crystal	space group	case	measured	theory	remark	result
WMoO6	P4cc	-1.5% biaxial strain in the (100) plane, other dimensions held	-	CHGNet 0.3.0 (machine-learned potential)	-	min. optical phonon freq. at Γ (imag. as negative) -175.9 cm⁻¹
Ru-Ir compound Ru₆Ir	No. 164	(101̄0) plane strained biaxially by +1.6%	-	DFT (PBE)	-	mean density of states in a window of roughly ±0.4 eV centred on EF 0.887 states/eV per atom
HfNbCrN₃ (hafnium niobium chromium nitride)	No. 156	-	-	AM05	-	net spin moment 0.37 Bohr magnetons per atom
ZrTaSi₄ (zirconium tantalum silicide)	No. 22	-	-	DFT (LDA)	-	theoretical band gap Eg 0.00 eV
MgHgSeTe	No. 25	-	-	DFT (r2SCAN)	-	average volume per atom 31.1 Å³ per atom
calcium lanthanum sulphide	No. 122	+2% biaxial strain in (001), no Poisson relaxation	-	vdW-DF2	-	me* 0.69 m₀
cubic perovskite sodium metaniobate	-	-	NaNbO3 (Pbcm): bulk modulus 157.5 GPa (298 K)	MACE-MPA-0 (machine-learned potential)	-	bulk elastic modulus 175 GPa
CuPb₃Se₂Te₂	No. 6	-	-	DFT (PBEsol)	-	mean density of states in a window of roughly ±0.2 eV centred on EF 0.555 states/eV per atom
LiGaVO₄ (lithium gallium vanadium oxide)	No. 15	-	-	DFT (r2SCAN)	-	largest on-site spin moment 0.980 μ_B
Pd₂Ni₂GeSi₃	No. 6	(001) plane strained biaxially by +1%	-	DFT (LDA)	-	mean density of states in a window of roughly ±0.2 eV centred on EF 0.317 states/eV per atom
WMo₂Si₆ (tungsten molybdenum silicide)	No. 21	uniaxial strain ∥ [100]: -1%	-	optB88-vdW	-	theoretical band gap Eg 0.00 eV
Ge4SSe2Te	Pm	-	-	rev-vdW-DF2	without LO-TO splitting	highest phonon wavenumber at q = 0 (without LO–TO splitting) 285 cm⁻¹
Ru₂CoPdSi₈ (ruthenium cobalt palladium silicide)	No. 99	-	-	DFT (PBE)	-	ΔHf -0.31 eV per atom
TaSe2	P63/mmc	on the lattice of TaS2	-	PBE+D3(BJ)	-	ρ0 × λ (∥ c) 29.61 10⁻¹⁶ Ω m²
rock salt calcium monosulfide	-	uniaxial strain ∥ [001]: -1%	unstrained CaS (NaCl type, Fm-3m): smallest direct gap 5.34 eV (single crystal, 2 K, direct gap at X point)	GW (G₀W₀@LDA)	-	theoretical direct band gap 5.074 eV
Ge2VBiS5	P3m1	at 1.5 GPa	-	HSEsol	-	largest on-site spin moment 1.839 μ_B
vacancy-ordered double perovskite dipotassium hexabromoplatinate	No. 225	-	-	HSE06@PBE	-	theoretical direct band gap 2.180 eV
Bi2BrICl4	-	sheet, +0.5% biaxial strain in its plane	-	RPBE	doubtful	ionization energy 7.31 eV
AgTlSe₂ (silver thallium selenide)	No. 119	lattice fixed to that of AgTlTe₂	-	DFT (r2SCAN)	-	avg. NN distance rNN 2.913 Å; mean bond length between the Se site and its 2 nearest neighbours 2.691 Å
CaMg₂PBi	No. 156	-	-	DFT (PBE)	-	me* 0.12 m₀
Hf₃ZrO₈ (hafnium zirconium oxide)	No. 38	+3.6% shear deformation between [010] and [100]	-	MACE-MPA-0 (machine-learned potential)	-	ΔE vs. the undeformed cell 8.103 meV atom⁻¹; σ_shear 6.313 GPa
Mn-Fe compound Mn₂Fe₃	No. 69	uniaxial strain ∥ [010]: +2.4%	-	DFT (PBEsol)	-	theoretical band gap Eg 0.00 eV
LiLu₄AlSe₈ (lithium lutetium aluminum selenide)	No. 216	-	-	DFT (PBEsol)	without LO-TO splitting	highest phonon wavenumber at q = 0 (without LO–TO splitting) 329 cm⁻¹
HfGeTi₂O₈	No. 25	(001) plane strained biaxially by -2%	-	hybrid DFT (HSE06)	-	theoretical direct band gap 4.397 eV